Simulation summary

Ti2VSbN (#63)
functional: r2SCAN
ρλ along the worst axis: 43.1 ×10⁻¹⁶ Ω m²